r²SCAN gives Ce2Tc3Cu (space group C2/m, monoclinic) a ħω_p (intraband, unscreened) of 3.43 eV, a lowest principal unscreened plasma frequency of 2.71 eV, a lowest plasmon energy of 12.42 eV, a quasi-static Q_LSPR (−ε_1/ε_2) at 633 nm of 0.16, a percentage of solar radiation absorbed by an opaque slab of 33 % and a daylight transmittance of a 10 nm film of 12 %.
r2SCAN+SOC gives C9H9NO3S (space group P-1) a spin-splitting energy ΔE (VB) of 0.00 meV, a coefficient α of the SOC-induced valence-band spin splitting of 0.00 eV Å, an energy separation of the spin-split conduction bands of 0.00 meV and a spin-splitting coefficient α_CB of 0.00 eV Å.
HSE06 gives Sr4Nb2O9 (space group C2/c, monoclinic) a calculated energy gap of 4.5 eV.
r²SCAN predicts that RhPd2Sb6 (space group P-31m, trigonal) has an ω_p of 3.80 eV, a root-mean-square Fermi velocity of 5.86 ×10⁵ m/s, a ρ_0λ product of 20.6 ×10⁻¹⁶ Ω m², a ħω_p,min of 3.63 eV, a maximum plasma frequency of 4.11 eV and a resistivity scaling figure of merit ρλ for the best axis of 17.6 ×10⁻¹⁶ Ω m².